| Compound | Case | Functional | Result |
|---|---|---|---|
| transition structure for gas-phase silyl-group transfer between SiH₃N(CH₃)₂ and SiHCl₃ to form SiH₃SiCl₃ and HN(CH₃)₂ | singlet path, step 1 of 2 | ωB97X-D3(BJ) | modulus of the imaginary frequency ω‡ 70 1/cm; r_Si–Cl (extra reactant–reactant bond) 3.11 Å; Mayer bond order for the additional inter-reactant Si-Cl bond 0.12; sum of Hirshfeld charges on the atoms of the first reactant 0.51 e |
| gas-phase protonolysis TS for WF₆ + H₂O₂ → W(OOH)F₅ + HF | singlet path | ωB97X-D3(BJ) | modulus of the imaginary frequency ω‡ 232 1/cm; sum of Hirshfeld charges on the atoms of the first reactant -0.05 e |